Q: What does DFT-PBE give for titanium ruthenium aluminum carbide (Ti5RuAlC3) (space group R3m, no. 160) (uniaxially strained by +3% along [0001], zero transverse strain)?
A: The density of electronic states g(E) within roughly 0.2 eV on either side of the Fermi level is 0.476 states/eV per atom, the strain energy E_s is 11.32 meV per atom and the axial stress under uniaxial loading (tensile positive) is 8.852 GPa.